First-principles data

gold (Au), (331) surface
functional: GGA-PBE
surface energy: 0.82 J/m²
lab value: Au (Fm-3m): mean surface energy 1.4 J/m² (solid-vapor)

Ag1 Sc1 Se2(10-12) surface [P-3m1]
functional: r2SCAN+rVV10
surface energy: 0.54 J/m²

La1 Y1(10-11) surface [P-6m2]
functional: GGA-PBE
surface energy: 0.81 J/m²

Cs1 Hf3 N5 Zr1(0001) surface [P6_3mc]
functional: r2SCAN+rVV10
surface energy: 0.22 J/m²